First-principles data

Within r2SCAN, CuSnAsTe [R3m] is found to have a lowest optical phonon at the zone centre (negative if imaginary) of 41.09 cm⁻¹.